First-principles data

1. rutile tin dioxide, F interstitial defect (F_i): r2SCAN with HSE06 band edges (remark: a lower state may be missing; such peaks were too low in GaN) luminescence band maximum for radiative capture of a hole by the defect with charge -1 0.78 eV
2. cristobalite-like germanium diselenide [I-42d, tetragonal], Sb-on-Ge substitution (Sb_Ge): r2SCAN+rVV10 with HSE06 band edges (remark: a charge may not be stable; such peaks were too low in GaN; this method missed its lab check on levels) peak emission energy Eem for electron capture at charge 0 (if radiative) 0.84 eV
3. cubic yttrium oxide [Ia-3, cubic], Pd interstitial defect (Pd_i): r2SCAN with HSE06 band edges (remark: a lower state may be missing; such peaks were too low in GaN) luminescence band maximum for radiative capture of a hole by the defect with charge 0 1.13 eV
4. HfZrO4 (HZO) [P21, monoclinic], P-on-Hf substitution (P_Hf), chemically ordered alloy: r2SCAN with HSE06 band edges (remark: such peaks were too low in GaN; this method missed its lab check on levels) luminescence band maximum for radiative capture of a hole by the defect with charge -1 1.72 eV
5. GeSi3 [P-4m2, tetragonal], S-on-Ge substitution (S_Ge), chemically ordered alloy: r2SCAN with HSE06 band edges (remark: such peaks were too low in GaN; this method missed its lab check on levels) peak emission energy Eem for electron capture at charge +2 (if radiative) 0.50 eV
6. tetragonal barium titanate, As-on-Ti substitution (As_Ti): r2SCAN with HSE06 band edges (remark: the perfect host is probably unstable at 0 K; such peaks were too low in GaN; this method missed its lab check on levels) luminescence band maximum for radiative capture of a hole by the defect with charge -1 1.18 eV
7. 4H-silicon carbide, Re-on-C substitution (Re_C), substitutional site 2a, coordination number 4 with Si ligands, mean bond length at the site 1.89 Å: r2SCAN with HSE06 band edges (remark: such peaks were too low in GaN) luminescence band maximum for radiative capture of a hole by the defect with charge 0 1.55 eV
8. ZrO2 (zirconia) [P42/nmc, tetragonal], Be-on-Zr substitution (Be_Zr): r2SCAN with HSE06 band edges (remark: such peaks were too low in GaN) peak emission energy Eem for electron capture at charge +4 (if radiative) 3.57 eV
9. C [Fd-3m], interstitial Al: r2SCAN with HSE06 band edges (remark: a lower state may be missing; not converged with the cell's size; such peaks were too low in GaN) peak emission energy Eem for electron capture at charge 0 (if radiative) 2.42 eV
10. wurtzite beryllium oxide, Sb-on-Be substitution (Sb_Be): r2SCAN with HSE06 band edges (remark: such peaks were too low in GaN) luminescence band maximum for radiative capture of a hole by the defect with charge 0 4.64 eV
11. ferroelectric LiNbO3 [R3c], Cl on O's site: r2SCAN with HSE06 band edges + a polaron self-interaction correction (remark: such peaks were too low in GaN; this method missed its lab check on levels) luminescence band maximum for radiative capture of a hole by the defect with charge 0 3.50 eV
12. beta-silicon nitride, P interstitial defect (P_i): r2SCAN with HSE06 band edges (remark: a lower state may be missing; such peaks were too low in GaN) luminescence band maximum for radiative capture of a hole by the defect with charge -1 2.43 eV
13. tetragonal lead titanate, Mo interstitial defect (Mo_i): r2SCAN with HSE06 band edges (remark: a lower state may be missing; an unsure finite-size correction; such peaks were too low in GaN) luminescence band maximum for radiative capture of a hole by the defect with charge +3 1.07 eV
14. monoclinic arsenic triselenide [P21/c, monoclinic], H-on-Se substitution (H_Se), 4e position, CN = 2 (As), average neighbour distance 2.41 Å: r2SCAN+rVV10 with HSE06 band edges (remark: a charge may not be stable; such peaks were too low in GaN; this method missed its lab check on levels) luminescence band maximum for radiative capture of a hole by the defect with charge -1 0.57 eV
15. zinc-blende AlAs [F-43m], C on Al's site: r2SCAN with HSE06 band edges (remark: such peaks were too low in GaN; this method missed its lab check on levels) luminescence band maximum for radiative capture of a hole by the defect with charge 0 1.10 eV
16. ferroelectric orthorhombic hafnium oxide, La-on-Hf substitution (La_Hf): r2SCAN with HSE06 band edges + a polaron self-interaction correction (remark: a charge may not be stable; such peaks were too low in GaN; this method missed its lab check on levels) peak emission energy Eem for electron capture at charge 0 (if radiative) 4.06 eV